The neutral point defect Pb$_\text{Te}$ in ordered PbSe$_{0.6}$Te$_{0.4}$ (space group C2/m, No. 12) (30-site supercell) was studied in GGA-PBEsol, where its mean outward relaxation of the nearest neighbours around the defect equals -0.019 Å and its max. displacement of host atoms equals 0.061 Å.